CH3OH(ads) → CH2OH(ads) + H(ads) on Mo(321) at a CO precoverage of 9.0 nm⁻², 1.11 nm² cell
functional: harmonic transition-state theory on r2SCAN+rVV10//rev-vdW-DF2
remark: the same calculation in rev-vdW-DF2 missed its lab check on clean surfaces' barriers; the layer rearranges into a higher form than its reference, and a lower one may exist; the layer has a lower arrangement that the search missed; the search may have missed a lower arrangement of the layer
log10 of the reverse rate constant in s⁻¹ at 300 °C, per site at unit coverages: 3.8

SiH2I2* dissociation to SiHI2* and H* on the Ni/Si-terminated NiSi(111) surface at a preadsorbed PF3 coverage of 2.6 nm⁻², 1.16 nm² cell
functional: harmonic transition-state theory on RPBE//rev-vdW-DF2
remark: an adsorbed state may be short-lived; the barrier may be too high, as the path starts above the reactants' lowest state; the layer rearranges into a higher form than its reference, and a lower one may exist
log10 of the reverse rate constant in s⁻¹ at 300 °C, per site at unit coverages: -3.6

*CO2 → *CO + *O on Ir(211) predosed with oxygen to 9.1 atoms nm⁻², 1.09 nm² cell
functional: harmonic transition-state theory on optB88-vdW//rev-vdW-DF2
remark: the same calculation in rev-vdW-DF2 missed its lab check on clean surfaces' barriers; the layer rearranges into a higher form than its reference, and a lower one may exist; the layer has a lower arrangement that the search missed; the search may have missed a lower arrangement of the layer
log10 of the reverse rate constant in s⁻¹ at 300 °C, per site at unit coverages: 4.8

elementary step HCOOH* → HCO* + OH* on the Ru(0001) surface precovered by cyclohexa-1,3-diene (1.9 per nm²), 1.59 nm² cell, chd: 1,3-cyclohexadiene
functional: harmonic transition-state theory on optB88-vdW//rev-vdW-DF2
remark: the same calculation in rev-vdW-DF2 missed its lab check on clean surfaces' barriers; an adsorbed state may be short-lived
log10 of the reverse rate constant in s⁻¹ at 300 °C, per site at unit coverages: 5.0

reaction Rh(acac)(CO)2* + O* → Rh(CO)2* + CH3C(O)2CHC(CH3)O* on Rh(111), acac: acetylacetonate
functional: harmonic transition-state theory on r2SCAN+rVV10//rev-vdW-DF2
remark: the same calculation in rev-vdW-DF2 missed its lab check on barriers; a ligand is bound by another atom than usual; the saddle is only one stage's, and another may be higher; DFT didn't follow the whole path; the slab's lower magnetic state isn't used
log10 of the reverse rate constant in s⁻¹ at 300 °C, per site at unit coverages: 7.9